Calculated properties

tetragonal NbMo2W in P4/mmm by PBEsol → DOS near EF (about ±0.4 eV) 0.496 states/eV per atom, maximum zone-centre vibrational frequency of the computational cell 278.8 1/cm, mixing energy relative to NbW3 and NbMo3 in the P4/mmm structure -23.02 meV atom⁻¹